Computed values

When thermal MoSi2 ALD (Mo(PF3)6 → SiH3CH3) on the Si-terminated (10-11) face of hexagonal-phase MoSi2 (doses: 10 Pa for 2 s then 100 Pa for 10 s, with 5 s purges) is calculated with a mean-field microkinetic model on optB88-vdW//rev-vdW-DF2 (worse than guessing on published processes) (remark: this model missed its lab check; saturation is unsure, as dense layers rebuild the surface; no growth of MoSi2, with solid C favoured; that may be false, as this functional puts deposition too far uphill), the net growth per cycle (GPC) of Mo at 300 °C is 0.00 atoms/nm², the net growth per cycle (GPC) of Si at 300 °C is 0.00 atoms/nm², the net growth per cycle (GPC) of Mo at 400 °C is 0.00 atoms/nm² and the net growth per cycle (GPC) of Si at 400 °C is 0.00 atoms/nm².

When polar orthorhombic (Pca21) HfO2 with Sc on 12.5% of the cation sites and compensating vacancies on 3.12% of the O sites ((001) film at 0% biaxial strain, one quasi-random Hf28Sc4O62 cell, single domain, axis 1 the long one and 3 along the polarization as counted from fluorite) is calculated with GGA-PBEsol (remark: not checked against measurements), the stiffness tensor element c11 is 362 GPa, the stiffness tensor element c22 is 379 GPa, the stiffness tensor element c33 is 379 GPa, the stiffness tensor element c23 is 128 GPa, the stiffness tensor element c13 is 113 GPa and the stiffness tensor element c12 is 144 GPa.